Calculated properties

Q: What does DFT-r2SCAN give for WV$_8$Bi$_7$O$_{32}$ (P1)?
A: The density is 6.64 g/cm³, the energy above competing phases is 62 meV/atom and the cohesive energy is 5.27 eV/atom.

Q: What does DFT-r2SCAN give for MgSbF$_5$ (C2/c)?
A: The electronic permittivity by r2SCAN is 2.43.